First-principles data

compound & system & functional & remark & result \\
\hline
gaseous AsCl2(NEt2) & name: dichloro(diethylamino)arsine & B2GP-PLYP-D3(BJ)//ωB97X-D3(BJ) & not checked against measurements & vertical ionization energy 8.88 eV; adiabatic electron affinity 1.32 eV; anion vertical detachment energy 2.96 eV \\
gaseous MoO2Cl(NH2) & name: amidochlorodioxomolybdenum & ωB97M-V//ωB97X-D3(BJ) & not checked against measurements & vertical ionization energy 10.95 eV; adiabatic ionization energy 10.36 eV; vertical electron affinity 0.95 eV \\
gaseous InH2Br & name: bromodihydridoindium & r²SCAN-D4//ωB97X-D3(BJ) & not checked against measurements & vertical ionization energy 9.90 eV; adiabatic ionization energy 9.75 eV; vertical electron affinity 0.61 eV; adiabatic electron affinity 1.22 eV; anion vertical detachment energy 2.04 eV \\
gaseous AlMe3(C2H4) & name: (ethylene)trimethylaluminium & CCSD(T)//ωB97X-D3(BJ) & not checked against measurements & vertical ionization energy 9.47 eV; adiabatic ionization energy 8.42 eV; adiabatic electron affinity 0.60 eV; anion vertical detachment energy 1.89 eV \\
gaseous CuH(hfac) & name: (hexafluoroacetylacetonato)hydridocopper & PBE0-D3(BJ)//ωB97X-D3(BJ) & not checked against measurements & vertical ionization energy 10.04 eV; adiabatic ionization energy (the cation is rearranged) 7.33 eV \\
gaseous BMe3(NH3) & name: amminetrimethylboron & r²SCAN-D4//ωB97X-D3(BJ) & not checked against measurements & vertical ionization energy 9.18 eV; adiabatic ionization energy 8.16 eV \\
gaseous AuMe(N2) & name: (dinitrogen)(methyl)gold & PBE0-D3(BJ)//ωB97X-D3(BJ) & not checked against measurements & vertical ionization energy 9.27 eV; adiabatic ionization energy 9.15 eV; adiabatic electron affinity 0.16 eV; anion vertical detachment energy 0.86 eV \\
gaseous MgCl(NHMe) & name: chloro(methylamido)magnesium & r²SCAN-D4//ωB97X-D3(BJ) & not checked against measurements & vertical ionization energy 8.17 eV; adiabatic ionization energy 7.88 eV; vertical electron affinity 0.23 eV; adiabatic electron affinity 0.82 eV; anion vertical detachment energy 1.46 eV \\